DFT results

We ran HSE06 on a (110)-oriented rutile MoO2 surface (10.4 Å thick) (remark: doubtful: it includes the strain energy of another functional's geometry) and found that its surface energy σ is 1.6 J/m².
We ran BLYP on a (001)-oriented perovskite NbCaO3 surface (10.9 Å thick) and found that its E_vac − E_F is 2.1 eV.
We ran rVV10 on Fe on the Mo site (site 1 of 2) in SnMo2S6 [#156] (1 in every 8 substituted) (remark: doubtful: the moment doesn't fit the electron count, so bands are partly filled on this k-mesh) and found that its net spin magnetisation per cell is 1.249 Bohr magnetons and its largest on-site spin moment is 1.170 Bohr magnetons.
We ran LDA on Pb on the Bi site (12-fold site) in Bi5GaBa2 [#107] (1 in every 20 substituted) (remark: doubtful) and found that its electronic density of states near the Fermi level (within about 0.4 eV) is 0.478 states/eV per atom.
When Mg2Hg2Zn3S7 [Cm] is calculated with HSE06, the average distance from Mg to its 4 nearest neighbors is 2.440 Å.
When ZnCa4O5 [#79] is calculated with SevenNet-l3i5+D3(BJ) (machine-learned potential), the incompressibility is 111 GPa.
We ran PBEsol on a (001)-oriented In5NiPd6 surface [#71] (19.4 Å thick) and found that its electronic density of states near the Fermi level (within about 0.2 eV) is 0.485 states/eV per atom.
We ran HSE06 on BiAgSrBa [#216] and found that its formation energy per atom is -0.7 eV per atom.
We ran rev-vdW-DF2 on Mo2WSe6 [#8] and found that its hole eff. mass (directional harmonic avg.) is 0.936 m₀.
We ran PBEsol on a (11-20)-oriented Cu2AgNi surface [#166] (7.9 Å thick) and found that its surface energy σ is 1.6 J/m².
When a (110)-oriented CoMoNb2 surface [#225] (4.4 Å thick) is calculated with PBEsol, the magnetic moment per atom is 0.1 μB per atom.
We ran PBEsol on the (110) surface of MnGaB [Cmmm] (11.1 Å film) and found that its electronic density of states near the Fermi level (within about 0.2 eV) is 0.375 states/eV per atom, its spin polarization near E_F is 21.13 % and its largest on-site spin moment is 2.311 Bohr magnetons.
When the (100) surface of Zr4CoNi [I422] (6.3 Å film) is calculated with HSE06, the E_vac − E_F is 2.9 eV.
We ran rMS-RPBEl on a (11-20)-oriented SnInSb surface [#156] (4.3 Å thick) and found that its electronic density of states near the Fermi level (within about 0.2 eV) is 0.305 states/eV per atom.
When a (100)-oriented Ni3GeSe4 surface [#121] (5.4 Å thick) is calculated with PBEsol+DMFT, the largest long-lived d-shell local moment in the paramagnetic state is 0.294 Bohr magnetons, the largest instantaneous d-shell moment m_inst is 1.065 Bohr magnetons and the quasiparticle mass enhancement 1/Z is 1.489.
When Rh on the Ir site in CuAg3Co3Ir [#115] (1 in every 4 substituted) is calculated with r2SCAN (remark: doubtful: it includes the strain energy of another functional's geometry), the substitution energy E_sub is -0.5 eV.
We ran r2SCAN on a (100)-oriented Ga2InAs2Sb surface [#119] (8.4 Å thick) and found that its ionization potential (IP) is 4.9 eV.
We ran r2SCAN+D3(BJ) on a 2D sheet of BaSbSe2F [#14] (2 monolayers) (remark: doubtful) and found that its hole eff. mass (directional harmonic avg.) is 1.486 m₀.
We ran r2SCAN+SOC on a neutral Ag vacancy in Ag2AuCa4 [#166] (supercell of 28 atoms) and found that its electronic density of states near the Fermi level (within about 0.4 eV) is 0.646 states/eV per atom.
When the (311) surface of Fe3Ge [Pm-3m] (5.4 Å film) is calculated with PBEsol, the surface energy σ is 2.3 J/m².
We ran r2SCAN on the (010) surface of Au4ZnGe [Fddd] (8.9 Å film) and found that its E_vac − E_F is 4.9 eV.
When ordered In0.375Ga0.375Al0.25P0.25As0.75 [#5] is calculated with r2SCAN, the mean atomic volume is 24 Å³ per atom.
When Pb substituting for Al in In2AlPSb2 [I-4m2] (1 in 5) is calculated with MGGAC (remark: doubtful), the computed widest band gap in the vicinity of the Fermi level is 0.823 eV.
We ran LDA on Ga on the Zn site in Sn2ZnSr [#11] (12.5% Ga-doped) and found that its electronic density of states near the Fermi level (within about 0.4 eV) is 0.273 states/eV per atom.
When the (100) surface of TaIr5 [Cmmm] (5.8 Å film) is calculated with BLYP, the E_vac − E_F is 4.2 eV.
We ran rVV10+SOC on a (001)-oriented Au2Nb surface [#139] (12.1 Å thick) and found that its E_vac − E_F is 4.7 eV.
We ran r2SCAN on a neutral Co vacancy (9-fold site) in In4Co2Sc3 [#174] (supercell of 27 atoms) and found that its electronic density of states near the Fermi level (within about 0.4 eV) is 0.543 states/eV per atom, its spin polarization near E_F is -17.22 %, its net spin magnetisation per cell is 0.707 Bohr magnetons and its largest on-site spin moment is 1.053 Bohr magnetons.
When a neutral interstitial H atom in Ga2AgSc2 [#127] (30-atom host supercell, chemical potentials taken from the elemental phases) is calculated with r2SCAN, the defect formation energy is -0.4 eV.
When AgBa8As5 [#82] is calculated with HSE06, the computed widest band gap in the vicinity of the Fermi level is 1.536 eV and the computed energy gap between occupied and unoccupied states is 1.536 eV.
When As on the Se site (site 6 of 6) in ordered Mg0.375Cd0.625Se [#6] (1 in every 16 substituted) is calculated with HSE06, the computed energy gap between occupied and unoccupied states is 1.051 eV, the net spin magnetisation per cell is 1 Bohr magnetons and the largest on-site spin moment is 0.313 Bohr magnetons.
When a slab model of the (100) surface of AlGaZn2La (film thickness ca. 10 Å, Miller indices {100} in the underlying tetragonal lattice, Pb substitution at the outermost Al positions) is calculated with BEEF-vdW, the computed band gap is 0.0 eV.
We ran LDA on a (100)-oriented Al2GaPAs2 surface [#71] (5.4 Å thick) and found that its computed band gap is 0.0 eV.